Calculated properties

formula & system & method & E$_{vac}$ − E$_F$ [eV] \\
\hline
scandium(III) telluride (Sc$_2$Te$_3$) & arsenic-on-tellurium substitution (As$_{\mathrm{Te}}$) (6-fold site) in a sheet, 8.33% As doping & vdW-DF-cx & 5.6 \\